Calculated properties

thermal-mode ALD of Mo<sub>5</sub>Si<sub>3</sub>, step 1 MoO<sub>2</sub>Br<sub>2</sub>, step 2 Si<sub>2</sub>H<sub>6</sub>, on the Si-terminated Mo<sub>5</sub>Si<sub>3</sub>(110) growth surface, doses: 10 Pa for 2 s then 100 Pa for 10 s, with 5 s purges by a mean-field microkinetic model on r²SCAN+rVV10//rev-vdW-DF2 (worse than guessing on published processes) (remark: this model missed its lab check; some by-products' volatility is assumed; saturation is unsure, as dense layers rebuild the surface; no growth of Mo5Si3, with solid SiO2 favoured; that may be false, as this functional puts deposition too far uphill; not yet steady) → net growth per cycle (GPC) of Mo at 200 °C 0.00 atoms/nm², net growth per cycle (GPC) of Si at 200 °C 0.00 atoms/nm²